Calculated properties

## BaRu₂C₂ (I4/mmm), at the lattice parameters of BaFe₂C₂
DFT-r2SCAN results
mean nearest-neighbor separation: 2.239 Å
avg. NN distance at the Ru site (4 neighbors): 2.038 Å

## LiHgBiF₆ (P3), uniaxial [0001] strain of +1%, laterally clamped
DFT-r2SCAN results
mean nearest-neighbor separation: 2.175 Å
min. F–1NN distance: 2.088 Å
first-shell F bond distance (max.): 2.500 Å

## Co₂N (Pnnm), +1.8% [001]/[100] shear strain
DFT-r2SCAN results
mean nearest-neighbor separation: 1.861 Å
min. Co–1NN distance: 1.861 Å
first-shell Co bond distance (max.): 1.886 Å

## VTaSi (P4/nmm), on the lattice of HfTaSi
DFT-r2SCAN results
mean nearest-neighbor separation: 2.674 Å
avg. NN distance at the V site (5 neighbors): 2.728 Å

## Al8N5P3 (P3m1), on the lattice of Ga8N5P3
DFT-r2SCAN results
mean nearest-neighbor separation: 2.025 Å
first-shell ⟨d⟩ at the Al site: 2.091 Å

## TeO₂ (Fdd2), +4.5% [100]/[010] shear strain
DFT-HSE06 results
mean nearest-neighbor separation: 1.871 Å
min. Te–1NN distance: 1.864 Å
first-shell Te bond distance (max.): 2.140 Å

## sphalerite ZnSe, +1.8% [110]/[001] shear strain
DFT-r2SCAN results
mean nearest-neighbor separation: 2.446 Å
min. Zn–1NN distance: 2.446 Å
first-shell Zn bond distance (max.): 2.460 Å

## YIn₂AlN₄ (Cmmm), at the lattice parameters of ScIn₂AlN₄
DFT-HSE06 results
mean nearest-neighbor separation: 2.167 Å
avg. NN distance at the Y site (6 neighbors): 2.361 Å

## CuGaGe₂O₆ (R3), at the lattice parameters of CuGaSn₂O₆
DFT-r2SCAN results
mean nearest-neighbor separation: 1.969 Å
avg. NN distance at the Ge site (6 neighbors): 1.991 Å

## Ca₂MgS₃ (Cc), at the lattice parameters of Ca₂MgSe₃
DFT-r2SCAN results
mean nearest-neighbor separation: 2.659 Å
avg. NN distance at the S site (4 neighbors): 2.754 Å

## LaYCu₂Ga₂ (P3̄m1), at the lattice parameters of LaYCu₂Si₂
DFT-r2SCAN results
mean nearest-neighbor separation: 2.636 Å
avg. NN distance at the Ga site (3 neighbors): 2.406 Å

## LiSmS₂ (R3̄m), +3.38% [0001]/[112̄0] shear strain
DFT-PBEsol results
mean nearest-neighbor separation: 2.677 Å
min. Li–1NN distance: 2.655 Å
first-shell Li bond distance (max.): 2.782 Å

## Ta₂O₅ (C2/m), under biaxial strain of +2% in the (100) plane, other dimensions fixed
DFT-r2SCAN results
mean nearest-neighbor separation: 1.878 Å
min. Ta–1NN distance: 1.845 Å
first-shell Ta bond distance (max.): 2.092 Å

## CuAl₇ (Fm3̄m), at the lattice parameters of AgAl₇
DFT-r2SCAN results
mean nearest-neighbor separation: 2.836 Å
avg. NN distance at the Cu site (12 neighbors): 2.836 Å

## YPt5 (F-43m), on the lattice of YAu5
DFT-r2SCAN results
mean nearest-neighbor separation: 2.889 Å
first-shell ⟨d⟩ at the Pt site: 2.946 Å

## Sr₂Cu₂InSi (P4mm), at the lattice parameters of Sr₂Ir₂InSi
DFT-r2SCAN results
mean nearest-neighbor separation: 2.714 Å
avg. NN distance at the Cu site (2 neighbors): 2.410 Å